DFT results

With r2SCAN+D3(BJ), we obtain for Ti2CF2 MXene a unit-cell edge length a of 3.040 Å, a unit-cell edge length c of 6.898 Å, a mass per unit volume of 4.383 g/cm3, a nearest-neighbor distance averaged over all atoms of 2.111 Å and a mean interatomic distance between carbon and its 6 nearest neighbouring atoms of 2.090 Å.